Computed values

According to transition-state theory on r2SCAN-D4//PBE0-D3(BJ), the gas-phase reaction Zn(vinyl)Cl → ZnHCl + C2H2 (remark: not checked against measurements) has a log10 of the high-pressure-limit rate constant in s⁻¹ at 200 °C of -13.9, a log10 of the high-pressure-limit rate constant in s⁻¹ at 300 °C of -9.1 and a log10 of the high-pressure-limit rate constant in s⁻¹ at 400 °C of -5.7.
According to transition-state theory on ωB97M(2)//PBE0-D3(BJ), the gas-phase reaction SiMe3(NMe2) → SiHMe3 + MeN=CH2 (remark: not checked against measurements) has a log10 of the high-pressure-limit rate constant in s⁻¹ at 200 °C of -25.4, a log10 of the high-pressure-limit rate constant in s⁻¹ at 300 °C of -18.7 and a log10 of the high-pressure-limit rate constant in s⁻¹ at 400 °C of -13.9.
According to transition-state theory on CCSD(T)//PBE0-D3(BJ), the gas-phase reaction SiH2(NMe2)2 → SiH(NMe2) + HNMe2 (remark: not checked against measurements) has a log10 of the high-pressure-limit rate constant in s⁻¹ at 200 °C of -18.0, a log10 of the high-pressure-limit rate constant in s⁻¹ at 300 °C of -12.5 and a log10 of the high-pressure-limit rate constant in s⁻¹ at 400 °C of -8.6.
According to transition-state theory on CCSD(T)//PBE0-D3(BJ), the gas-phase reaction In(NEt2)3 → InH(NEt2)2 + EtN=CHMe (remark: not checked against measurements) has a log10 of the high-pressure-limit rate constant in s⁻¹ at 200 °C of -3.5, a log10 of the high-pressure-limit rate constant in s⁻¹ at 300 °C of -0.6 and a log10 of the high-pressure-limit rate constant in s⁻¹ at 400 °C of 1.5.
According to transition-state theory on PBE0-D3(BJ), the gas-phase reaction SnMe3(NHiPr) → SnHMe3 + HN=CMe2 (remark: not checked against measurements) has a log10 of the high-pressure-limit rate constant in s⁻¹ at 200 °C of -12.3, a log10 of the high-pressure-limit rate constant in s⁻¹ at 300 °C of -7.8 and a log10 of the high-pressure-limit rate constant in s⁻¹ at 400 °C of -4.6.
At the transition-state theory on CCSD(T)//PBE0-D3(BJ) level, the gas-phase reaction TaCl4(NHEt) → TaHCl4 + HN=CHMe (remark: not checked against measurements; the saddle lies below the separated products) shows a log10 of the high-pressure-limit rate constant in s⁻¹ at 200 °C of -5.0, a log10 of the high-pressure-limit rate constant in s⁻¹ at 300 °C of -1.8 and a log10 of the high-pressure-limit rate constant in s⁻¹ at 400 °C of 0.4.
At the transition-state theory on ωB97M-V//PBE0-D3(BJ) level, the gas-phase reaction Ti(nBu)Cl3 → TiHCl3 + C4H8 (C4H8: 1-butene) (remark: not checked against measurements; the saddle lies below the separated products) shows a log10 of the high-pressure-limit rate constant in s⁻¹ at 200 °C of -1.2, a log10 of the high-pressure-limit rate constant in s⁻¹ at 300 °C of 1.3 and a log10 of the high-pressure-limit rate constant in s⁻¹ at 400 °C of 3.1.
At the transition-state theory on CCSD(T)//PBE0-D3(BJ) level, the gas-phase reaction SnH3Me → SnH2 + CH4 (remark: not checked against measurements) shows a log10 of the high-pressure-limit rate constant in s⁻¹ at 200 °C of -11.1, a log10 of the high-pressure-limit rate constant in s⁻¹ at 300 °C of -6.8 and a log10 of the high-pressure-limit rate constant in s⁻¹ at 400 °C of -3.7.
According to transition-state theory on r2SCAN-D4//PBE0-D3(BJ), the gas-phase reaction Hf(nBu)(NMe2)3 → HfH(NMe2)3 + C4H8 (C4H8: 1-butene) (remark: not checked against measurements) has a log10 of the high-pressure-limit rate constant in s⁻¹ at 200 °C of -1.4, a log10 of the high-pressure-limit rate constant in s⁻¹ at 300 °C of 1.1 and a log10 of the high-pressure-limit rate constant in s⁻¹ at 400 °C of 2.8.
At the transition-state theory on ωB97M-V level, the gas-phase reaction Cu(OiPr) → Cu(OH) + propene (remark: not checked against measurements) shows a log10 of the high-pressure-limit rate constant in s⁻¹ at 200 °C of -12.3, a log10 of the high-pressure-limit rate constant in s⁻¹ at 300 °C of -7.7 and a log10 of the high-pressure-limit rate constant in s⁻¹ at 400 °C of -4.4.
At the transition-state theory on ωB97M(2)//PBE0-D3(BJ) level, the gas-phase reaction Mg(OiPr)2 → Mg(OH)(OiPr) + propene (remark: not checked against measurements) shows a log10 of the high-pressure-limit rate constant in s⁻¹ at 200 °C of -15.8, a log10 of the high-pressure-limit rate constant in s⁻¹ at 300 °C of -10.7 and a log10 of the high-pressure-limit rate constant in s⁻¹ at 400 °C of -7.1.
At the transition-state theory on CCSD(T)//PBE0-D3(BJ) level, the gas-phase reaction SbH2(NiPr2) → SbH3 + iPrN=CMe2 (remark: not checked against measurements) shows a log10 of the high-pressure-limit rate constant in s⁻¹ at 200 °C of -16.0, a log10 of the high-pressure-limit rate constant in s⁻¹ at 300 °C of -10.8 and a log10 of the high-pressure-limit rate constant in s⁻¹ at 400 °C of -7.2.
According to transition-state theory on PBE0-D3(BJ), the gas-phase reaction Ta(iBu)Cl4 → TaHCl4 + Me2C=CH2 (remark: not checked against measurements; the saddle lies below the separated products) has a log10 of the high-pressure-limit rate constant in s⁻¹ at 200 °C of 2.9, a log10 of the high-pressure-limit rate constant in s⁻¹ at 300 °C of 4.6 and a log10 of the high-pressure-limit rate constant in s⁻¹ at 400 °C of 5.9.
At the transition-state theory on r2SCAN-D4//PBE0-D3(BJ) level, the gas-phase reaction IrHF4 → IrF3 + HF (remark: not checked against measurements; the saddle lies below the separated products; spin-orbit coupling is treated only roughly; a ground state's spin is unsure) shows a log10 of the high-pressure-limit rate constant in s⁻¹ at 200 °C of 6.0, a log10 of the high-pressure-limit rate constant in s⁻¹ at 300 °C of 7.3 and a log10 of the high-pressure-limit rate constant in s⁻¹ at 400 °C of 8.3.
At the transition-state theory on r2SCAN-D4//PBE0-D3(BJ) level, the gas-phase reaction TeH(NiPr2) → TeH(NHiPr) + propene (remark: not checked against measurements) shows a log10 of the high-pressure-limit rate constant in s⁻¹ at 200 °C of -12.6, a log10 of the high-pressure-limit rate constant in s⁻¹ at 300 °C of -8.0 and a log10 of the high-pressure-limit rate constant in s⁻¹ at 400 °C of -4.7.
According to transition-state theory on ωB97M(2)//PBE0-D3(BJ), the gas-phase reaction GaMe2(NEt2) → GaMe2(NHEt) + C2H4 (remark: not checked against measurements) has a log10 of the high-pressure-limit rate constant in s⁻¹ at 200 °C of -18.4, a log10 of the high-pressure-limit rate constant in s⁻¹ at 300 °C of -12.7 and a log10 of the high-pressure-limit rate constant in s⁻¹ at 400 °C of -8.8.
According to transition-state theory on CCSD(T)//PBE0-D3(BJ), the gas-phase reaction Ti(NEt2)(OMe)3 → TiH(OMe)3 + EtN=CHMe (remark: not checked against measurements) has a log10 of the high-pressure-limit rate constant in s⁻¹ at 200 °C of -7.3, a log10 of the high-pressure-limit rate constant in s⁻¹ at 300 °C of -3.7 and a log10 of the high-pressure-limit rate constant in s⁻¹ at 400 °C of -1.2.
According to transition-state theory on r2SCAN-D4//PBE0-D3(BJ), the gas-phase reaction GaH2(OH) → GaH + H2O (remark: not checked against measurements) has a log10 of the high-pressure-limit rate constant in s⁻¹ at 200 °C of -11.5, a log10 of the high-pressure-limit rate constant in s⁻¹ at 300 °C of -7.1 and a log10 of the high-pressure-limit rate constant in s⁻¹ at 400 °C of -3.9.
According to transition-state theory on PBE0-D3(BJ), the gas-phase reaction ZnCl(OiPr) → ZnHCl + Me2CO (remark: not checked against measurements) has a log10 of the high-pressure-limit rate constant in s⁻¹ at 200 °C of -1.4, a log10 of the high-pressure-limit rate constant in s⁻¹ at 300 °C of 1.2 and a log10 of the high-pressure-limit rate constant in s⁻¹ at 400 °C of 3.0.
According to transition-state theory on CCSD(T)//PBE0-D3(BJ), the gas-phase reaction SiH3Cl → SiHCl + H2 (remark: not checked against measurements) has a log10 of the high-pressure-limit rate constant in s⁻¹ at 200 °C of -15.4, a log10 of the high-pressure-limit rate constant in s⁻¹ at 300 °C of -10.2 and a log10 of the high-pressure-limit rate constant in s⁻¹ at 400 °C of -6.6.
At the transition-state theory on ωB97M-V//PBE0-D3(BJ) level, the gas-phase reaction Hf(NMe2)3(O2CH) → HfH(NMe2)3 + CO2 (remark: not checked against measurements) shows a log10 of the high-pressure-limit rate constant in s⁻¹ at 200 °C of -7.1, a log10 of the high-pressure-limit rate constant in s⁻¹ at 300 °C of -3.5 and a log10 of the high-pressure-limit rate constant in s⁻¹ at 400 °C of -1.0.
At the transition-state theory on ωB97M-V//PBE0-D3(BJ) level, the gas-phase reaction ZnMe(NEtMe) → ZnHMe + MeN=CHMe (remark: not checked against measurements) shows a log10 of the high-pressure-limit rate constant in s⁻¹ at 200 °C of -5.5, a log10 of the high-pressure-limit rate constant in s⁻¹ at 300 °C of -2.2 and a log10 of the high-pressure-limit rate constant in s⁻¹ at 400 °C of 0.2.
At the transition-state theory on ωB97M(2)//PBE0-D3(BJ) level, the gas-phase reaction SnMe3(O2CH) → SnHMe3 + CO2 (remark: not checked against measurements) shows a log10 of the high-pressure-limit rate constant in s⁻¹ at 200 °C of -6.0, a log10 of the high-pressure-limit rate constant in s⁻¹ at 300 °C of -2.6 and a log10 of the high-pressure-limit rate constant in s⁻¹ at 400 °C of -0.3.
At the transition-state theory on r2SCAN-D4//PBE0-D3(BJ) level, the gas-phase reaction GeMe3(StBu) → GeMe3(SH) + Me2C=CH2 (remark: not checked against measurements) shows a log10 of the high-pressure-limit rate constant in s⁻¹ at 200 °C of -8.5, a log10 of the high-pressure-limit rate constant in s⁻¹ at 300 °C of -4.6 and a log10 of the high-pressure-limit rate constant in s⁻¹ at 400 °C of -1.8.
According to transition-state theory on ωB97M(2)//PBE0-D3(BJ), the gas-phase reaction SnH3(OSiMe3) → SnH2 + SiMe3(OH) (remark: not checked against measurements) has a log10 of the high-pressure-limit rate constant in s⁻¹ at 200 °C of -10.5, a log10 of the high-pressure-limit rate constant in s⁻¹ at 300 °C of -6.3 and a log10 of the high-pressure-limit rate constant in s⁻¹ at 400 °C of -3.4.
According to transition-state theory on CCSD(T)//PBE0-D3(BJ), the gas-phase reaction GaCl2(NMe2) → GaHCl2 + MeN=CH2 (remark: not checked against measurements) has a log10 of the high-pressure-limit rate constant in s⁻¹ at 200 °C of -7.4, a log10 of the high-pressure-limit rate constant in s⁻¹ at 300 °C of -3.7 and a log10 of the high-pressure-limit rate constant in s⁻¹ at 400 °C of -1.2.
At the transition-state theory on PBE0-D3(BJ) level, the gas-phase reaction SbH2(NMe2) → SbH3 + MeN=CH2 (remark: not checked against measurements) shows a log10 of the high-pressure-limit rate constant in s⁻¹ at 200 °C of -17.9, a log10 of the high-pressure-limit rate constant in s⁻¹ at 300 °C of -12.4 and a log10 of the high-pressure-limit rate constant in s⁻¹ at 400 °C of -8.6.
According to transition-state theory on r2SCAN-D4//PBE0-D3(BJ), the gas-phase reaction GeMe3(NEt2) → GeMe3(NHEt) + C2H4 (remark: not checked against measurements) has a log10 of the high-pressure-limit rate constant in s⁻¹ at 200 °C of -14.6, a log10 of the high-pressure-limit rate constant in s⁻¹ at 300 °C of -9.7 and a log10 of the high-pressure-limit rate constant in s⁻¹ at 400 °C of -6.3.
At the transition-state theory on CCSD(T)//PBE0-D3(BJ) level, the gas-phase reaction B(OEt)3 → B(OH)(OEt)2 + C2H4 (remark: not checked against measurements) shows a log10 of the high-pressure-limit rate constant in s⁻¹ at 200 °C of -16.9, a log10 of the high-pressure-limit rate constant in s⁻¹ at 300 °C of -11.4 and a log10 of the high-pressure-limit rate constant in s⁻¹ at 400 °C of -7.6.
According to transition-state theory on CCSD(T)//PBE0-D3(BJ), the gas-phase reaction GeH3Et → GeH2 + C2H6 (remark: not checked against measurements) has a log10 of the high-pressure-limit rate constant in s⁻¹ at 200 °C of -12.9, a log10 of the high-pressure-limit rate constant in s⁻¹ at 300 °C of -8.2 and a log10 of the high-pressure-limit rate constant in s⁻¹ at 400 °C of -5.0.
According to transition-state theory on PBE0-D3(BJ), the gas-phase reaction SiH3(NMe2) → SiH4 + MeN=CH2 (remark: not checked against measurements) has a log10 of the high-pressure-limit rate constant in s⁻¹ at 200 °C of -22.0, a log10 of the high-pressure-limit rate constant in s⁻¹ at 300 °C of -15.9 and a log10 of the high-pressure-limit rate constant in s⁻¹ at 400 °C of -11.5.
According to transition-state theory on r2SCAN-D4//ωB97M-V, the gas-phase reaction BH2(iBu) → BH3 + Me2C=CH2 (remark: not checked against measurements; the saddle lies below the separated products) has a log10 of the high-pressure-limit rate constant in s⁻¹ at 200 °C of 3.3, a log10 of the high-pressure-limit rate constant in s⁻¹ at 300 °C of 5.7 and a log10 of the high-pressure-limit rate constant in s⁻¹ at 400 °C of 7.4.